DFT results

Compound, System, Method, Remark, Result
"Si(100)-(2×1):H,NH2 (one of each per dimer, NH2 at the same end of every dimer in a row)", "band of the antisymmetric Hf-Cl stretch of Cl bonded to Hf (mixed with the motion of the slab's own bonds; one mode per cell) at the reacting site after the step N-H* + HfCl4 → N-HfCl3* + HCl, cell area 1.2 nm²", GGA-PBEsol, the product may have lower forms, d_avg of the bonds involved in the stretching mode 2.402 Å
"α-Al2O3(0001) (hydroxylated, bridging OH: 15.3 nm⁻²)", "band of the O-H stretch of OH bonded to two Al (the lower in wavenumber of 2 such; one mode per cell) at the reacting site before the step O-H* + MoCl5 → O-MoCl4* + HCl, cell area 1.4 nm²", r2SCAN+rVV10, -, d_avg of the bonds involved in the stretching mode 0.961 Å; bond-parallel Cartesian force constant k_∥ between the two bonded atoms 49.2 eV/Å²
amorphous SiO2 with 4.1 OH per nm², "band of the O-H stretch of hydrogen-bonded OH bonded to Si (the higher in wavenumber of 2 such; one mode per cell) at the reacting site before the step O-H* + SiMe2(NMe2)2 → O-SiMe(NMe2)2* + CH4, 1.5 nm² cell", GGA-PBEsol, "one small patch, and a learned potential made the glass", d_avg of the bonds involved in the stretching mode 0.991 Å
β-Si3N4(0001) covered with OH (6.0 nm⁻²) and NH (6.0 nm⁻²), "band of the N-H stretch of hydrogen-bonded NH bonded to two Si (9 modes per cell), cell area 1.5 nm²", rev-vdW-DF2, -, d_avg of the bonds involved in the stretching mode 1.032 Å
H-terminated Ge(100)-(2×1) (one H per dimer atom), "band of the Ge-H stretch of GeH bonded to three Ge (one mode per cell) at the reacting site before the step Ge-H* + HfCl4 → Ge-Cl* + HfHCl3, cell area 1.3 nm²", GGA-PBEsol, -, d_avg of the bonds involved in the stretching mode 1.549 Å
"hydroxylated monoclinic HfO2(-111), with 2.3 terminal OH and 2.3 bridging OH per nm²", "band of the Hf-O stretch of OH bonded to Hf (mixed with the torsion of OH bonded to Hf; one mode per cell) at the reacting site after the step (O)2HfCl2* + H2O → (O)2HfCl(OH)* + HCl (earlier: HfCl4 binds at O-H and loses Cl as HCl, then the grafted group loses Cl as HCl to another O-H), 1.3 nm² cell", GGA-PBEsol, the product may have lower forms, d_avg of the bonds involved in the stretching mode 2.044 Å